Crystal & Method & W_sep [J/m²] & Shortest interfacial contact distance [Å] & Interface dipole potential step ΔV [eV] \\
\hline
Ba4As2O (001) on a dicalcium silicate (100) substrate & r²SCAN+rVV10 & 1.06 & 2.63 & 1.90 \\